Calculated properties

glassy InGaZnO4, O atom (bonded to 1 In, 1 Ga and 1 Zn; 2.80 Å from the defect) at an O vacancy holding one H (charge -1; as H on metal; the missing O was bonded to 3 In and 1 Zn; nearest metals Zn at 1.5 Å, Zn at 1.7 Å, Zn at 1.8 Å, Zn at 2.4 Å and Zn at 3.2 Å)
functional: LAK on r²SCAN geometries
remark: such values missed their lab check; a learned potential made the glass; metals trap two of the electrons, and in HSE06 such forms are almost never as stable as charge +1; includes a lasting rearrangement of the glass
¹⁷O quadrupolar coupling constant C_Q: 4.02 MHz